DFT results

## H-terminated Si(100)-(2×1) (one H per dimer atom), Zr atom (in C9H17N2Zr; bonded to 2 N and 5 C, and to Si of the surface) of the adsorbed product of the step Si-H* + ZrCp(NMe2)3 → Si-Zr(C5H5)(NMe2)2* + HNMe2, at a coverage of 0.85/nm²
r²SCAN on r²SCAN+rVV10 geometries results
remark: the product may have lower forms
ground-state q_Bader(Zr): 2.11 e
final-state Bader charge of Zr, including the core-hole charge: 1.87 e
Bader electrons gained by the adsorbate upon core-hole creation (overestimates the charge transfer): 0.44

## hydroxylated hexagonal La2O3(0001), with 10.0 OH per nm², Zr atom (in C6H16N2Zr; bonded to 2 N, and to 3 O of the surface) of the adsorbed product of the step O-H* + O-Zr(NEtMe)3* → (O)2Zr(NEtMe)2* + HNEtMe (earlier: Zr(NEtMe)4 binds at O-H and loses NEtMe as HNEtMe), coverage 0.83 per nm²
r²SCAN on r²SCAN+rVV10 geometries results
remark: one of several forms of this termination; the surface is metastable, as it has a lower form; the product may have lower forms; a little less sure, as it converged slowly
final-state Bader charge of Zr, including the core-hole charge: 2.45 e
Bader electrons gained by the adsorbate upon core-hole creation (overestimates the charge transfer): 0.53